Compound & Space group & System & Theory & Result \\
\hline
SrIrCoO6 & P312 & (11-20) surface, 10.1 Å film & r2SCAN & largest spin moment on one atom 1.911 μB \\
NbV2Ga2 & C2/m & neutral V vacancy, 30-atom cell & HSE06 & density of states within about 0.4 eV of the Fermi level 0.449 states/eV per atom \\
Ga2TeS & - & Cd substituting for Ga (next to 1 Ga and 3 Te) in a sheet, 1 in 18 & r2SCAN & substitution energy 0.9 eV \\
Sr2Rh4NiSb3 & P-4m2 & - & r2SCAN & lattice constant a 4.410 Å; lattice constant c 10.69 Å \\